Simulation summary

| formula | symmetry | method | remark | highest zone-center phonon frequency [cm⁻¹] |
|---|---|---|---|---|
| Pd2AuCu3 | P4/mmm | PET-OMAD-S (machine-learned potential) | without LO-TO splitting | 216 |
| AgGa2Pd2Sc | P-3m1 | MACE-MPA-0 (machine-learned potential) | without LO-TO splitting | 209 |
| Pt2Pd7 | P-31m | MACE-MPA-0 (machine-learned potential) | without LO-TO splitting | 184 |
| Cl6CsLiSn | P312 | PBEsol | without LO-TO splitting | 315 |
| BaSe4TiZn | P4/nbm | PBEsol | without LO-TO splitting | 349 |
| Sc4Zr | I4/m | PET-OMAD-S (machine-learned potential) | without LO-TO splitting | 203 |
| BaGe2NiRu | I-4m2 | SevenNet-l3i5 (machine-learned potential) | doubtful: it relaxed to a cell whose proportions differ from the given one's by over 8%; without LO-TO splitting | 281 |
| BiCuSnTe3 | P2_1/m | PBEsol | without LO-TO splitting | 220 |
| AlCNb | P4/nmm | PET-OMAD-S (machine-learned potential) | without LO-TO splitting | 690 |
| Ag6Ca2Zn | P-3m1 | PBEsol | without LO-TO splitting | 208 |
| Zr5MoRh4 | P4/mmm | PET-OMAD-S (machine-learned potential) | without LO-TO splitting | 241 |
| CoCu6 | R-3m | PET-OMat-S (machine-learned potential) | without LO-TO splitting | 260 |
| In5Ir | I4/mcm | PET-OMat-S (machine-learned potential) | without LO-TO splitting | 200 |
| Cs2I6Ta | Fm-3m | PBEsol | without LO-TO splitting | 160 |
| P2PdRhSr | I-4m2 | PBEsol | without LO-TO splitting | 333 |
| Fr2SnI4 | I4/mmm | PBEsol | without LO-TO splitting | 92 |
| AgCl6CrTl2 | C2/m | PBEsol | without LO-TO splitting | 308 |
| AgAl3Cu | I4mm | EAM (force field) | without LO-TO splitting | 273 |
| Zr2Ru3PdSi3 | Amm2 | PBEsol | without LO-TO splitting | 407 |
| CoLa4Te2 | I4/mmm | PET-OMat-S (machine-learned potential) | without LO-TO splitting | 151 |
| LaNiP2Rh | P4/nmm | PBEsol | without LO-TO splitting | 367 |
| SrIr2CuGa4 | R-3m | PBEsol | without LO-TO splitting | 211 |
| ordered MoSe1.6Te0.4 | Cm | PET-MAD-S 1.6+D3(BJ) (machine-learned potential) | without LO-TO splitting | 347 |
| Al4NiSi2Y2 | I4/mmm | PBEsol | without LO-TO splitting | 403 |
| ZrMo2B4 | Immm | PBEsol | without LO-TO splitting | 728 |
| Co3Ga2Mn | Cmmm | SevenNet-0 (machine-learned potential) | without LO-TO splitting | 257 |
| Sc2SiTe | R-3m | PBEsol | without LO-TO splitting | 322 |
| Cr2N2TiW | P4mm | PET-OMat-S (machine-learned potential) | without LO-TO splitting | 605 |
| AlGaPSb | P2/m | PET-OMat-S+D3(BJ) (machine-learned potential) | without LO-TO splitting | 408 |
| La2N4W | Fddd | PET-MAD-S 1.6+D3(BJ) (machine-learned potential) | without LO-TO splitting | 879 |
| Mg2RaS3 | Immm | PBEsol | without LO-TO splitting | 339 |
| N6Sc5Zr | C2/m | r²SCAN | without LO-TO splitting | 639 |